Calculated properties

Formula, Space group, Case, Method, Remark, Result
RuAl2Co, "Fm-3m, cubic", at p = 15 GPa, DFT (r2SCAN), -, density of states within about 0.2 eV of the Fermi level 0.342 states/eV per atom; mean Fermi velocity 6.555 10⁵ m/s
MoS2, -, "2D sheet, biaxial in-plane strain ε = +3.6%", REBO (force field), -, "energy relative to the unstrained cell 43.96 meV/atom; mean in-plane stress, positive in tension 6.304 N/m"
Al4PAs3, "Pmm2, orthorhombic", (001)-plane biaxial strain: -1.6%, GFN1-xTB (tight binding), -, volume 21 Å³/atom
GeSi11C2, R3m, -1.2% biaxial strain in the (0001) plane, DFT (PBEsol), -, strain normal to the (0001) plane 0.603 %
A-Gd2O3, -, (0001)-plane biaxial strain: -0.5%, LDA (VWN), -, largest spin moment on one atom 6.874 μB
Hf2ZrTiO8, "Cmmm, orthorhombic", -, DFT (r2SCAN), -, formation energy -3.7 eV/atom
CuAu-ordered InGaSb2, "P-4m2, tetragonal", -, DFT (PBEsol), -, volume 32 Å³/atom
ScTaO4, "Pmn21, orthorhombic", -, SevenNet-l3i5 (machine-learned potential), -, shear modulus (Hill average) 24.14 GPa; Young's modulus (Hill average) 67.41 GPa; Poisson's ratio (Hill average) 0.396; longitudinal speed of sound in a polycrystal 5.905 km/s; transverse speed of sound in a polycrystal 2.447 km/s; elastic Debye temperature 304.2 K
NiSi, "P63/mmc, hexagonal", starting from the NiAs-type structure, RPBE, -, density of states within about 0.2 eV of the Fermi level 0.464 states/eV per atom; mean Fermi velocity 6.725 10⁵ m/s; energy relative to the P213 structure 41.20 meV/atom
CoNiSi4, "R-3m, rhombohedral", -, SevenNet-0 (machine-learned potential), -, volume 13 Å³/atom
BaSrMg4Bi4, P-3m1, -, PET-MAD-S 1.6 (machine-learned potential), without LO-TO splitting, highest zone-center phonon 243 cm-1
BaCa2S3, "P-3m1, trigonal", -, PET-OMat-S (machine-learned potential), -, bulk modulus 50 GPa